compound, symmetry, method, remark, result
AlBP2, P-4m2, PBEsol+D3(BJ), -, min. optical phonon freq. at Γ (imag. as negative) 173.5 cm^-1
BiCu, P63/mmc, DFT-PBEsol, without LO-TO splitting, highest Γ-point phonon frequency 220 cm^-1